Computed values

crystal & space group & theory & remark & formation energy per atom [eV per atom] \\
\hline
BaHInSn & P3m1, #156 & WC & doubtful: it includes the strain energy of another functional's geometry & -0.57 \\
AlNi3TlY & Imma, #74 & hybrid DFT (HSE06) & doubtful: it includes the strain energy of another functional's geometry & -0.32 \\
Sc8P4Se3S & Fmm2 & DFT (r2SCAN) & - & -1.89 \\
Mo3O8Zn2 & P63mc, #186 & r²SCAN+D3(BJ) & doubtful: this method may have relaxed the cell to another structure than the given one & -1.94 \\
Fe4Ru8MgInGa2 & I4/mmm & DFT (r2SCAN) & doubtful: it includes the strain energy of another functional's geometry & -0.04 \\
As4Cd2Ge & Pnma, #62 & PBEsol+D3 & doubtful: it includes the strain energy of another functional's geometry & -0.04 \\
Ba2Sr2Ir2O9 & P-3m1 & MACE-MPA-0 (machine-learned potential) & - & -1.96 \\
PdTa2 & Fmmm, #69 & MACE-MPA-0 (machine-learned potential) & - & -0.23 \\